Calculations on the CH<sub>2</sub>OH/Ni(111) adsorption system with rev-vdW-DF2 (remark: this method missed its lab check) yield a formation energy (against CH4(g), H2O(g) and H2(g)) of 1.19 eV. With PBEsol + Boltzmann transport with a constant mean free path, we obtain for Ti<sub>2</sub>AlC MAX phase (P6<sub>3</sub>/mmc, #194) (crystal structure from r2SCAN) (remark: the same calculation in r2SCAN missed its lab check; so anisotropic that a polycrystal's value can lie far from the mean) an ordinary weak-field Hall coefficient at 295 K (negative if electron-like) (field along a) of -1.75 ×10⁻¹⁰ m³/C, an ordinary weak-field Hall coefficient at 295 K (negative if electron-like) (field along c) of 2.15 ×10⁻¹⁰ m³/C and an ordinary weak-field Hall coefficient at 295 K (negative if electron-like) (averaged over directions) of -0.453 ×10⁻¹⁰ m³/C. Calculations on vanadium substituting for hafnium in monoclinic hafnium oxide (net spin moment: 1 μB for charge 0, 2 μB for charge -1) with r2SCAN yield a mass-weighted displacement ΔQ between the charge states (0/-1) of 1.91 amu^½ Å and a largest displacement of an atom between the charge states (0/-1) of 0.12 Å. Calculations on an O atom (neighbours Ga at 1.82 Å (which has 3 O), Zn at 1.96 Å (4 O), Zn at 2.15 Å (4 O), Zn at 2.26 Å (4 O); 2.37 Å from the defect) at an O vacancy (charge +1; the missing O was bonded to 2 Ga and 1 Zn; nearest metals Ga at 1.7 Å, Ga at 1.8 Å, Zn at 2.2 Å, Zn at 3.0 Å and Ga at 3.0 Å) in amorphous Ga-Zn mixed oxide with a molar Ga-to-Zn ratio of 2:1 with r2SCAN (remark: not checked against measurements; a learned potential made the glass; this form is never the stable one in HSE06) yield an isotropic ¹⁷O hyperfine coupling of -38.2 MHz, a principal ¹⁷O hyperfine value (smallest in size) of -27.4 MHz, a principal ¹⁷O hyperfine value (middle in size) of -27.7 MHz and a principal ¹⁷O hyperfine value (largest in size) of -59.5 MHz. Calculations on an O atom (bonded to 2 In and 1 Ga; 3.40 Å from the defect) at an O vacancy (charge +2; the missing O was bonded to 2 In and 2 Zn; nearest metals Zn at 2.1 Å, In at 2.3 Å, In at 2.4 Å, Zn at 2.6 Å and Ga at 3.2 Å) in amorphous InGaZnO<sub>4</sub> (a-InGaZnO<sub>4</sub>) with r2SCAN (remark: not checked against measurements; a learned potential made the glass; without the cell's charged background, about 0.2 eV higher per unit of positive charge; with the core hole its sign may differ) yield an initial-state O 1s binding-energy shift (relative to its element's mean in the defect-free film) of 0.10 eV and an initial-state O 1s binding-energy shift (relative to the same atom without the defect) of 0.22 eV. Calculations on a substitutional selenium dopant complexed with an interstitial oxygen atom (Se<sub>Si</sub>–O<sub>i</sub>) in diamond cubic silicon (charge +2, Cs symmetry, local vibrational mode: the highest of 2, an asymmetric Si-O-Si stretch) with PBEsol at r2SCAN's lattice yield a harmonic wavenumber (64-site cell, one k-point) of 1086 cm-1. With harmonic transition-state theory on RPBE//rev-vdW-DF2, we obtain for the reaction Cu(acac)2* → Cu(CH3C(O)CHC(CH2)O)(acac)* + H* on Al-terminated θ-CuAl2(001) (acac: acetylacetonate) (remark: it probably has a faster way to split) a log10 of the reaction probability per collision from the gas (300 °C) of 0.0. Calculations on interstitially incorporated sodium at the (10-10)-plane IDB* between inversion domains in gallium nitride (P6<sub>3</sub>mc, #186) (defect charge of +1) with r2SCAN (remark: not checked against measurements) yield a segregation energy (on the lowest site in the fault, negative if bound) of -1.147 eV. With LDA, we obtain for zinc blende Al<sub>0.75</sub>Sc<sub>0.25</sub>N doped with 8.33% In on the cation sites (unstressed, disorder represented by a single Al<sub>32</sub>Sc<sub>12</sub>In<sub>4</sub>N<sub>48</sub> quasirandom cell) (remark: not checked against measurements) a lattice constant a of 4.504 Å. Calculations on an isolated pair of neutral V and Cs atoms (lowest electronic state found, classical scattering by the repulsive part of the potential, by centre-of-mass energy) with scalar-relativistic CCSD(T) (remark: not checked against measurements; less sure, as one determinant describes the pair poorly) yield a momentum-transfer cross section (at 100 eV) of 4.79 Å², a momentum-transfer cross section (at 300 eV) of 2.92 Å², a momentum-transfer cross section (at 1000 eV) of 1.50 Å² and a momentum-transfer cross section (at 3000 eV) of 0.777 Å². Calculations on an O atom (bonded to 4 Al at 1.79 to 2.17 Å; 5.7 Å into the amorphous Al2O3 from the interface) in a stack of amorphous Al<sub>2</sub>O<sub>3</sub> on the (001) surface of SnO with PBEsol ΔSCF on HSE06+D3(BJ) geometries (remark: atoms' shifts narrowly missed their lab check; one small model of the interface; includes this model's interface dipole) yield a core-level O 1s binding-energy shift (relative to the mean line inside the SnO) of 1.78 eV, an initial-state part of the O 1s shift (relative to the mean line inside the SnO) of -0.03 eV and a final-state (screening) part of the O 1s shift (relative to the mean line inside the SnO) of 1.81 eV. Calculations on C on Al's site in wurtzite AlN (P63mc) (charge -2, spin 1/2, about Cs symmetry, nucleus: Al with 4 N at 1.88 to 1.95 Å, 3.15 Å from the atom with the most spin, mean of 2 alike) with HSE06 (remark: this charge is never the stable one; the isotropic part lacks core polarization) yield a principal ²⁷Al hyperfine value (smallest in size) of 40.6 MHz, a principal ²⁷Al hyperfine value (middle in size) of 40.9 MHz and a principal ²⁷Al hyperfine value (largest in size) of 48.8 MHz. With PBE0-D3(BJ) on r2SCAN+rVV10 geometries, we obtain for the reaction Mg-O + HF → Mg-F + H-O of one molecule with one Mg-O bond in non-crystalline MgSiO<sub>3</sub> (attack at Mg in 5-fold O coordination, leaving O attached to 1 Si and 1 Mg with a bond angle of 148°, at one 1.86 Å bond selected for a low-energy TS) (remark: a learned potential made the glass; the molecule falls apart with no barrier; the attacked bond doesn't fully break) a calculated gap of the cell at Γ (in the product) of 6.40 eV. Calculations on the Mo(110) surface reaction step Al(CH<sub>3</sub>)<sub>3</sub>(s) + MoF<sub>6</sub>(s) → Al(CH<sub>3</sub>)<sub>3</sub>F(s) + MoF<sub>5</sub>(s), with (s) denoting an adsorbed surface species with rev-vdW-DF2 (remark: this method missed its lab check; an adsorbed state has a lower form, perhaps behind a barrier; only an estimate, as no saddle converged; the top lies below the separated reactants or products) yield an activation barrier from the separately adsorbed reactants of -0.63 eV. Calculations on CF3COOH adsorbed on 4H-SiC(0001), with one OH on each top Si atom (coverage 1.02 per nm², intact) with r2SCAN+rVV10 (remark: an idealized termination) yield a deformation energy of the surface of 0.19 eV, a deformation energy of the adsorbate of 0.07 eV, an interaction energy of the deformed adsorbate and surface of -0.98 eV and a nonlocal dispersion term of the adsorption energy of -0.22 eV. Calculations on an interstitial hydrogen atom (H<sub>i</sub>) in wurtzite zinc oxide (P6<sub>3</sub>mc, #186) (ground-state configuration in each charge state) with DD-r2SCAN (remark: not checked against measurements) yield a lowest principal value of the elastic dipole (positive if it expands the crystal) (charge +1, Fermi level at the valence band top) of 8.3 eV, a middle principal value of the elastic dipole (positive if it expands the crystal) (charge +1, Fermi level at the valence band top) of 9.0 eV and a highest principal value of the elastic dipole (positive if it expands the crystal) (charge +1, Fermi level at the valence band top) of 9.0 eV. Calculations on HfCl4 adsorbed on θ-TaN(0001), with a full layer of NH in the places of the next N (0.89 nm² cell) with transition-state theory on r2SCAN+rVV10 (remark: not checked against measurements; its electronic state is in doubt) yield a Arrhenius activation energy of molecular desorption (250 °C) of 1.44 eV, a log10 of the prefactor of molecular desorption in s⁻¹ (250 °C) of 17.6, a log10 of the rate constant of molecular desorption in s⁻¹ (150 °C) of 0.4, a log10 of the rate constant of molecular desorption in s⁻¹ (250 °C) of 3.7, a log10 of the rate constant of molecular desorption in s⁻¹ (350 °C) of 5.9 and a log10 of the rate constant of molecular desorption in s⁻¹ (450 °C) of 7.5. With B2GP-PLYP-D3(BJ)//ωB97X-D3(BJ), we obtain for electron-induced dipolar dissociation (DD) of an isolated Zr(SH) molecule into Zr⁺ and [SH]⁻ (remark: not checked against measurements; a ground state's spin is unsure; an atom's spin-orbit lowering may be too small; the neutral has a lower form) a thermochemical threshold energy at 0 K of 7.80 eV. Calculations on the reaction AlHF* → AlH* + F* on Al-terminated RuAl(100) with harmonic transition-state theory on rev-vdW-DF2 (remark: this method missed its lab check on barriers) yield a log10 of the forward rate constant in s⁻¹ (200 °C) of 7.0, a log10 of the forward rate constant in s⁻¹ (300 °C) of 8.0, a log10 of the forward rate constant in s⁻¹ (400 °C) of 8.8 and a log10 of the backward rate constant in s⁻¹ (300 °C, per site at unit coverages) of 9.9. With r2SCAN, we obtain for a Zn atom (bonded to 5 O; 3.31 Å from the defect) at an O vacancy holding one H (charge +1; as H on metal; the missing O was bonded to 1 In, 1 Ga and 2 Zn; nearest metals Ga at 1.9 Å, Zn at 2.0 Å, In at 2.5 Å, Zn at 2.6 Å and Zn at 3.3 Å) in amorphous mixed oxide of indium, gallium and zinc in the atomic proportions 1:1:4 (remark: not checked against measurements; a learned potential made the glass; without the cell's charged background, about 0.2 eV higher per unit of positive charge; with the core hole its sign may differ) an initial-state Zn 1s binding-energy shift (relative to its element's mean in the defect-free film) of -0.01 eV and an initial-state Zn 1s binding-energy shift (relative to the same atom without the defect) of 0.07 eV. With r2SCAN+rVV10, we obtain for baddeleyite-type (P21/c) Hf<sub>0.5</sub>Zr<sub>0.5</sub>O<sub>2</sub> with La substituting 6.25% of the cations, dopant-compensating vacancies on 1.56% of the O sites and additional uncompensated vacancies on 3.12% of the O sites (unstressed, disorder represented by a single Hf<sub>15</sub>Zr<sub>15</sub>La<sub>2</sub>O<sub>61</sub> quasirandom cell) an effective coordination number of O of 3.3 and a mean bond length of O of 2.137 Å. With r2SCAN-D4/SMD//B3LYP-D4, we obtain for HF attack on an InCl<sub>2</sub>(H<sub>2</sub>O)-AsH<sub>2</sub> cluster representing InAs with In–As bond rupture in aqueous medium (explicit solvation by 3 further H2O, 1 mol dm⁻³ etchant, mechanism in which the metal first coordinates the new ligand) (remark: this method missed its lab check; the change with temperature is unreliable; the metal has fewer neighbors than in many solids, so may react far more easily than its film; the metal may hold too few waters; ωB97M-V's barriers on metals are below measured ones) a log10 of the Eyring rate per bond in s⁻¹ (80 °C, 1 mol/L of etchant) of 3.1. With ωB97M-V//ωB97X-D3(BJ), we obtain for gaseous B2Br4 (name: diboron tetrabromide) a change in the cation's energy on relaxing from the neutral's geometry of -0.54 eV and a change in the anion's energy on relaxing from the neutral's geometry of -1.41 eV. Calculations on an O atom (bonded to 3 In; 3.82 Å from the defect) at an O vacancy holding two H (charge +2; as one H on metal and a hydroxyl; the missing O was bonded to 2 In and 2 Ga; nearest metals Ga at 2.0 Å, In at 2.2 Å, Ga at 2.2 Å, In at 2.7 Å and Ga at 3.4 Å) in amorphous In-Ga mixed oxide with a molar In-to-Ga ratio of 3:1 with HSE06 on r2SCAN geometries (remark: such values missed their lab check; a learned potential made the glass) yield a quadrupole coupling C_Q of ¹⁷O of 6.14 MHz.